First-principles data

crystal & space group & system & method & remark & result \\
\hline
tetragonal UMoN4 & P4/mmm & - & HSE06 & - & D(E) averaged from about 0.4 eV below to about 0.4 eV above EF 0.267 states/eV per atom \\
hexagonal Ag2PdSn & P-6m2 & - & LDA & - & D(E) averaged from about 0.4 eV below to about 0.4 eV above EF 0.496 states/eV per atom \\
(110) tetragonal RbAuC2 surface & P4/mmm & film 6.3 angstroms in thickness & mBEEF & - & electron affinity 2.4 eV \\
cubic manganese mononitride (MnN) & Fm-3m & Se_N defect, 1 out of 16 & PBEsol & not the ground state & substitution energy 3.7 eV \\
tetragonal Sr2PtH4 & I4/mmm & neutral Va_H defect (1-fold site), simulation box of 35 atoms & B3LYP & - & computed largest spacing between adjacent energy levels near the Fermi level 1.532 eV; computed occupied-unoccupied gap 1.532 eV; total magnetic moment per cell 1 μ_B; highest spin moment of any atom 0.111 μ_B \\
tetragonal Ca2ZnCu11Ge4 & I4/mmm & - & PBEsol & - & D(E) averaged from about 0.4 eV below to about 0.4 eV above EF 0.303 states/eV per atom; G_VRH 39.81 GPa; Hill-averaged Young's modulus 106.0 GPa; maximum phonon frequency at Γ (simulation cell) 285.6 cm⁻¹; ν (Hill average) 0.332 \\
GeO2 & C2/m & (100) surface, 13.7 Å film & r2SCAN+rVV10 & - & ionization potential 8.9 eV \\
Cr3Pt5 & Cmmm & - & PET-OMat-S (machine-learned potential) & - & bulk modulus 173 GPa \\
monoclinic Sr3Au2Sn2 & C2/m & - & PET-OMat-S (machine-learned potential) & - & mean atomic volume 31 Å3/atom \\
HfRhNiZn & I-4m2 & (100) surface, 8.1 Å film & r2SCAN+rVV10 & - & D(E) averaged from about 0.2 eV below to about 0.2 eV above EF 0.550 states/eV per atom \\
cubic ScCu5 & F-43m & - & r2SCAN & - & formation enthalpy -0.2 eV per atom \\
Cu7GaSi2 & I4/mmm & (100) surface, 4.0 Å film & HSE06 & doubtful & WF 4.5 eV \\
(100) tetragonal TaCo4Al3 surface & I4/mmm & film 4.1 angstroms in thickness & HSE06 & - & D(E) averaged from about 0.2 eV below to about 0.2 eV above EF 0.231 states/eV per atom; spin polarization near the Fermi level 33.98 %; highest spin moment of any atom 1.630 μ_B \\
orthorhombic Sc2Pt4AlGe & Amm2 & - & r2SCAN & - & D(E) averaged from about 0.2 eV below to about 0.2 eV above EF 0.264 states/eV per atom \\
Cu2SO5 & C2/m & N substituting for O (site 3 of 4), 1 in 20 & PBEsol & doubtful & substitution energy 4.2 eV \\
trigonal RbFeS2O8 & P-3 & F_O defect (4-fold site), 1 out of 24 & r2SCAN & not the ground state & a 4.935 Å; c-axis lattice parameter 8.176 Å; average nearest-neighbor distance at the doped site 1.603 Å; ΔV_atom/V_atom 0.845 % \\